Q: What does r²SCAN give for monoclinic PbPt2I6 (C2/m, No. 12)?
A: The ε_elec from r2SCAN is 5.83.

Q: What does r²SCAN give for rhombohedral Ga4B6O15 (R3, No. 146)?
A: The ε_elec from r2SCAN is 2.78.

Q: What does r²SCAN give for monoclinic PdSeO3 (P2_1/m, No. 11)?
A: The ε_elec from r2SCAN is 4.82.

In experiments on ZnSnP2 (sphalerite, F-43m), the electronic permittivity is 8.3.
Task: estimate the r²SCAN result for rhombohedral ZnSnP2 (R3m, No. 160).
Answer: ε_elec from r2SCAN 12.68

Task: estimate the r²SCAN result for tetragonal Pt6S5Br2 (I-4m2, No. 119).
Answer: ε_elec from r2SCAN 10.04

Q: What does r²SCAN give for cubic NaTl2InF6 (Fm-3m, No. 225)?
A: The ε_elec from r2SCAN is 2.85.

Q: What does r²SCAN give for monoclinic PTeO3F3 (Cc, No. 9)?
A: The ε_elec from r2SCAN is 2.28.

Task: estimate the r²SCAN result for rhombohedral Sn4SF6 (R3, No. 146).
Answer: ε_elec from r2SCAN 4.62

Task: estimate the r²SCAN result for rhombohedral NaLaHf2O6 (R3, No. 146).
Answer: ε_elec from r2SCAN 4.25

Q: What does r²SCAN give for triclinic BaSiB2O6 (P1, No. 1)?
A: The ε_elec from r2SCAN is 2.97.

Q: What does r²SCAN give for monoclinic BaBiF6 (C2, No. 5)?
A: The ε_elec from r2SCAN is 3.09.

Q: What does r²SCAN give for RbAu3S2 (P-3m1)?
A: The ε_elec from r2SCAN is 5.95.